{"compound": "diamond cubic Si", "space_group": "Fd-3m", "system": "Ge on Si's site next to interstitial N, charge 0, spin 1/2, about Cs symmetry, nucleus: Si with 1 N at 1.76 Å, 2 Si at 2.33 Å and 1 Ge at 2.49 Å, 3.0 Å from the atom with the most spin", "method": "HSE06", "remark": "the isotropic part lacks core polarization", "A_iso(²⁹Si) [MHz]": -53.9, "²⁹Si anisotropic HFCC A_aniso (A∥ = A_iso + 2A_aniso) [MHz]": -1.50}